First-principles data

At the r2SCAN+rVV10 level, a Zr atom (in Cl3Zr; bonded to 3 Cl, and to 3 O of the surface) of the adsorbed product of the step O-H* + ZrCl4 → O-ZrCl3* + HCl on (0001)-oriented α-Al2O3 with its surface hydroxylated to 15.3 bridging OH per nm² (coverage = 0.73/nm2) (remark: the product may have lower forms) shows a minimum Zr–Cl bond length of 2.42 Å, a d_max(Zr–Cl) of 2.46 Å, a minimum adsorbate–substrate bond length d(Zr–O) of 1.98 Å, a largest Zr(adsorbate)–O(surface) bond distance of 2.29 Å and a vertical distance above the highest heavy atom of the adsorbate-free surface of 1.6 Å.